DFT results

Formula	Space group	Theory	Density of electronic states g(E) within roughly 0.2 eV on either side of the Fermi level [states/eV per atom]
O6RuSr2Ti	P4/mmm, no. 123	LDA	0.380